Compound  Case  Theory  Remark  Diagonal component of the surface stress tensor along the 4.54 Å cell edge (tension positive) [N/m]  Surface stress perpendicular to the 4.54 Å cell edge (tensile positive) [N/m]  Absolute value of the shear surface stress τ<sub>xy</sub> with x parallel to the 4.54 Å lattice vector [N/m]
a free-standing (001) film of 4 cation layers cut from α-PbO2-type (Pbcn) TiO2  indexed on a 4.5 × 5.5 × 4.9 Å cell, bare  r2SCAN+rVV10  not checked against measurements  0.25  0.32  0.01